Calculated properties

formula; space group; case; theory; remark; calculated energy band gap [eV]
FeCu2Al4; I4/mmm; -; HSE03; -; 0.00
Zn4S3Te; Pmm2; -; BEEF-vdW; doubtful: it relaxed to a cell whose proportions differ from the given one's by over 8%; 1.47
ordered In0.75Al0.25As0.5Sb0.5; Cmm2; uniaxial strain ∥ [010]: -0.5%; CAM-B3LYP; -; 2.81
SnSTe; I212121; uniaxial strain ∥ [100]: -1%; DD-RSH-CAM+SOC; -; 2.20